DFT results

r2SCAN-D4//ωB97X-D3(BJ) predicts that the gas-phase ion-pair formation e⁻ + NiF(dmap) → Ni(dmap)⁺ + F⁻ + e⁻ (dmap: 1-dimethylamino-2-propoxo) (remark: not checked against measurements) has a 0 K thermochemical threshold energy of 8.39 eV.
CCSD(T)//ωB97X-D3(BJ) predicts that the gas-phase dissociative ionization e⁻ + CoS → Co⁺ + S + 2 e⁻ (remark: not checked against measurements; a large triples correction) has a 0 K thermochemical threshold energy of 11.22 eV.
B2GP-PLYP-D3(BJ)//ωB97X-D3(BJ) predicts that the gas-phase ion-pair formation e⁻ + Rh(EtCp)(C2H4) → Rh(C2H4)⁺ + EtCp⁻ + e⁻ (remark: not checked against measurements) has a 0 K thermochemical threshold energy of 9.05 eV.
B2GP-PLYP-D3(BJ)//ωB97X-D3(BJ) gives the gas-phase dissociative electron attachment e⁻ + Nb(NtBu)Br2 → Nb(NtBu)Br + Br⁻ (remark: not checked against measurements) a 0 K thermochemical threshold energy of 1.20 eV.
B2GP-PLYP-D3(BJ)//ωB97X-D3(BJ) predicts that the gas-phase dissociative ionization e⁻ + TaFCl → TaCl⁺ + F + 2 e⁻ (remark: not checked against measurements; a ground state's spin is unsure) has a 0 K thermochemical threshold energy of 14.09 eV.
ωB97M-V//ωB97X-D3(BJ) gives Cl⁻ formation from gaseous Si(CF3)Cl by electron-induced ion-pair dissociation, leaving a rearranged Si(CF3)⁺ fragment (remark: not checked against measurements) a 0 K thermochemical threshold energy of 7.37 eV.
CCSD(T)//ωB97X-D3(BJ) predicts that the gas-phase reaction e + ZnH(NH2) → NH2⁺ + ZnH + 2e (remark: not checked against measurements) has a 0 K thermochemical threshold energy of 14.86 eV.
r2SCAN-D4//ωB97X-D3(BJ) gives the gas-phase dissociative ionization e⁻ + BHMeCl → BMeCl + H⁺ + 2 e⁻ (remark: not checked against measurements) a 0 K thermochemical threshold energy of 17.81 eV.
ωB97M-V//ωB97X-D3(BJ) predicts that the H-loss channel forming WCl3⁻ in DEA to gaseous WHCl3 (remark: not checked against measurements) has a 0 K thermochemical threshold energy of 0.98 eV.
B2GP-PLYP-D3(BJ)//ωB97X-D3(BJ) gives the gas-phase dissociative ionization e⁻ + W(CF3)Cl5 → W(CF3)Cl4⁺ + Cl + 2 e⁻ (remark: not checked against measurements) a 0 K thermochemical threshold energy of 10.65 eV.
r2SCAN-D4//ωB97X-D3(BJ) predicts that the gas-phase dissociative electron attachment e⁻ + ZrCl2(OtBu) → ZrCl(OtBu) + Cl⁻ (remark: not checked against measurements; a ground state's spin is unsure) has a 0 K thermochemical threshold energy of 1.84 eV.
PBE0-D3(BJ)//ωB97X-D3(BJ) gives the gas-phase dissociative electron attachment e⁻ + Ir(C5Me5)(CO) → Ir(C5Me5)⁻ + CO (remark: not checked against measurements; a ground state's spin is unsure) a 0 K thermochemical threshold energy of 2.26 eV.
PBE0-D3(BJ)//ωB97X-D3(BJ) gives the dissociative (e,2e) reaction of gas-phase HCOF leading to neutral HCO and the F⁺ ion (remark: not checked against measurements) a 0 K thermochemical threshold energy of 22.54 eV.
r2SCAN-D4//ωB97X-D3(BJ) gives the gas-phase dissociative ionization e⁻ + W(O)Me2 → W(O)Me + CH3⁺ + 2 e⁻ (remark: not checked against measurements; a ground state's spin is unsure) a 0 K thermochemical threshold energy of 13.30 eV.
B2GP-PLYP-D3(BJ)//ωB97X-D3(BJ) gives the gas-phase dissociative ionization e⁻ + Ru(allyl)2(CO) → Ru(allyl)(CO) + allyl⁺ + 2 e⁻ (remark: not checked against measurements) a 0 K thermochemical threshold energy of 11.09 eV.
ωB97M-V//ωB97X-D3(BJ) gives the gas-phase dissociative electron attachment e⁻ + AlMe2(OCH2CF3) → AlMe2⁻ + OCH2CF3 (remark: not checked against measurements) a 0 K thermochemical threshold energy of 4.33 eV.